DFT results

| formula | space group | system | theory | net magnetization [Bohr magnetons per atom] |
|---|---|---|---|---|
| Pt2Ni3 | I4/mmm | (110) surface, 5.7 Å film | r²SCAN+rVV10 | 0.69 |
| CoRe2O8 | P-3m1 | sheet, 2 layers | rev-vdW-DF2 | 0.27 |
| trigonal MnNaRb2H6 (11-20) | P-3m1 | 5.9 Å thick film | r²SCAN+SOC | 0.20 |
| orthorhombic CoErSi2 | Cmcm | - | r²SCAN | 0.75 |